Relaxed structures from a DFT study of the gas-phase ligand exchange TiHI3 + AlH3 → TiH2I2 + AlH2I

They can include metastable forms and fragments. Learned potentials proposed many of the starting structures.

The products' complex (1 Al, 4 H, 3 I and 1 Ti atoms, singlet), relaxed in ωB97X-D3(BJ):
9
pbc="F F F"
Ti 0.8 -0.384 0.342
H -1.082 -0.415 0.614
I 0.855 -2.518 1.683
I 3.079 0.642 0.008
I -0.128 -1.088 -2.217
Al -1.337 0.575 -0.695
H 0.111 1.275 -0.282
H 0.364 0.586 1.591
H -2.662 1.326 -1.043

The reactants' complex (1 Al, 4 H, 3 I and 1 Ti atoms, singlet), relaxed in ωB97X-D3(BJ):
9
pbc="F F F"
Ti 0.277 -0.826 0.182
H -0.839 0.483 0.988
I 1.808 -1.671 -1.643
I -1.692 -2.401 0.365
I 1.544 -0.867 2.37
Al -0.489 1.454 -0.322
H 1.062 0.879 -0.105
H -0.975 2.902 -0.642
H -0.697 0.047 -1.194
